Simulation summary

| formula | symmetry | case | functional | E_vac − EF [eV] |
|---|---|---|---|---|
| B2 TiFe | - | (210) surface plane, no spin | r²SCAN | 3.95 |
| Ta2BC | Cmcm, No. 63 | (111) surface plane | r²SCAN | 3.99 |
| Sr8PtN4 | R-3m | (0001) surface | r²SCAN+rVV10 | 3.46 |
| YMg4Pd | Pmma | (001) surface | r²SCAN | 3.22 |
| ZrTi2Ni | Cmcm, No. 63 | (010) surface plane, no spin | r²SCAN | 3.59 |
| NiZnAl4 | I4/mcm | (114) surface, no spin | r²SCAN | 4.37 |
| MgNiIn4 | I4/mcm, No. 140 | (114) surface plane, no spin | r²SCAN+rVV10 | 4.14 |
| TaZn2Al | P4/mmm, No. 123 | (111) surface plane | r²SCAN | 4.71 |
| Tl2Ru2O7 | Fd-3m, No. 227 | (110) surface plane | r²SCAN | 5.31 |
| Tb2Cr2C3 | C2/m, No. 12 | (001) surface plane | r²SCAN | 2.46 |
| Sc6Zr2N | C2/c, No. 15 | (24-1) surface plane | r²SCAN | 3.52 |
| Sr3CaIr2O9 | P-3m1, No. 164 | (01-12) surface plane | r²SCAN | 4.08 |
| Ti2Si | I4/mcm, No. 140 | (211) surface plane | r²SCAN | 4.21 |
| HfNiSi | Pnma | (101) surface, no spin | r²SCAN | 3.79 |
| Ti2V3C4 | C2/m | (001) surface | r²SCAN | 3.07 |
| Fe3Ni | P63/mmc, No. 194 | (21-30) surface plane | r²SCAN | 4.08 |
| Cr5SiB2 | I4/mcm, No. 140 | (102) surface plane | r²SCAN | 4.54 |
| HfTaN | P4/nmm, No. 129 | (210) surface plane | PBEsol | 3.52 |
| SrLa2Ga6 | P6/mmm | (10-11) surface | r²SCAN | 3.26 |
| La2MgIn8 | P4/mmm, No. 123 | (001) surface plane | r²SCAN | 3.72 |
| HfZr2C2 | C2/m, No. 12 | (131) surface plane | r²SCAN | 3.45 |
| Ta2CrB6 | P6/mmm, No. 191 | (0001) surface plane | r²SCAN | 4.01 |
| Sr2Pd3In | R-3m, No. 166 | (11-23) surface plane | r²SCAN | 2.89 |
| MgAg5 | Cmmm, No. 65 | (100) surface plane | r²SCAN | 4.00 |
| Fe2Ni8Ge | C2/m | (112) surface | r²SCAN | 4.92 |
| Hf2ZrGaC | Cmcm | (150) surface | r²SCAN | 3.59 |
| Pd3Te | I-4, No. 82 | (110) surface plane | r²SCAN+rVV10 | 4.64 |
| PaZnGa | P63/mmc, No. 194 | (11-24) surface plane | r²SCAN | 3.59 |
| RuIr3O8 | Immm | (001) surface | r²SCAN | 5.97 |
| SrPdIn | Pnma, No. 62 | (100) surface plane | r²SCAN | 2.42 |
| MnSb3 | Im-3 | (100) surface | r²SCAN | 4.75 |
| CsCl-type HfCo | - | (221) surface plane | r²SCAN | 3.55 |